DFT results

compound & case & functional & remark & average bond length in cation layer 1 from the surface with the higher vacuum level [angstrom] & average bond length in cation layer 2 from the surface with the higher vacuum level [angstrom] & average bond length in cation layer 3 from the surface with the higher vacuum level [angstrom] & average bond length in cation layer 4 from the surface with the higher vacuum level [angstrom] & average bond length in cation layer 5 from the surface with the higher vacuum level [angstrom] \\
\hline
a free-standing (111) film of 5 cation layers cut from cubic P-43m ZrO2 & with 4 H2O taken up on each face per 45 Å² cell & r²SCAN+rVV10 & not checked against measurements; the film left that phase as it relaxed, and what it became depends on the search; some molecules are loosely bound and turn easily; sensitive to the arrangement of H & 2.127 & 2.136 & 2.148 & 2.150 & 2.131 \\